{"formula": "In4GaSb5", "sg": "I-4m2, no. 119", "case": "(100) surface, 9.3 Å thick layer", "xc": "DFT (PBE)", "calculated E_g^dir [eV]": 0.509, "experiment": "bulk Ga0.2In0.8Sb (alloy, F-43m): band gap = 0.23 eV (polycrystal, 300 K, electrical and optical)"}
{"formula": "LiCuH2", "sg": "I-42d, no. 122", "case": "(110) surface, 4.5 Å thick layer", "xc": "DFT (PBE)", "surface energy γ [J m⁻²]": 0.56}
{"formula": "MgCdS2", "sg": "R-3m, no. 166", "case": "(11-20) surface, 3.8 Å thick layer", "xc": "DFT (PBE)", "CBM depth below vacuum [eV]": 4.07}
{"formula": "Na2ThF6", "sg": "P-62m, no. 189", "case": "(10-10) surface, 20.7 Å thick layer", "xc": "hybrid DFT (HSE06)", "CBM depth below vacuum [eV]": 0.83}
{"formula": "Zr3TiSi4", "sg": "Pm, no. 6", "case": "Al dopant on a Si site (Al_Si) (site 2 of 4), 1-in-16 replacement", "xc": "DFT (PBEsol)", "ΔE_sub [eV]": 0.95}
{"formula": "Pt2SSe3", "sg": "Pm, no. 6", "xc": "rev-vdW-DF2", "atomic volume [Å³ per atom]": 20.0}
{"formula": "Ni2TiAl", "sg": "Fm-3m", "case": "neutral Al vacancy, 32-atom cell, from the pure elements", "xc": "PW91", "remark": "doubtful: it includes the strain energy of another functional's geometry", "E_f [eV]": 3.08}
{"formula": "Mn2TeSe", "sg": "R-3m, no. 166", "case": "neutral Se-site vacancy (V_Se), calculated in a cell of 28 atoms", "xc": "DFT (PBE)", "total spin moment m_s of the cell [μB]": 0.023, "largest on-site spin moment [μB]": 4.138}
{"formula": "Cd2Zn3S4Se", "sg": "R3m", "xc": "PET-OMat-S (machine-learned potential)", "elastic constant C44 [GPa]": 21.62, "Poisson's ratio ν_H in the Hill approximation": 0.316}
{"formula": "W2MoS4Se2", "sg": "Cm", "xc": "PET-MAD-S 1.6+D3(BJ) (machine-learned potential)", "isotropic shear modulus μ (Hill approximation) [GPa]": 36.06, "Young's modulus (Voigt–Reuss–Hill average) [GPa]": 88.59, "Poisson's ratio ν_H in the Hill approximation": 0.228}
{"formula": "InAl3O6", "sg": "R3", "case": "Pb substituting for In, 1 in 4", "xc": "DFT (PBEsol)", "lattice parameter a [angstrom]": 4.993, "lattice parameter c [angstrom]": 13.34, "mean dopant-site bond length (CN = 6) [angstrom]": 2.312, "change in cell volume per atom [%]": 1.289}
{"formula": "TiO2(B)", "sg": "C2/m", "case": "(100) surface, 5.9 Å film", "xc": "DFT (PBE)", "calculated band gap [eV]": 3.30, "experiment": "TiO2 (TiO2 (B), C2/m): band gap = 3.0 eV (n-type)"}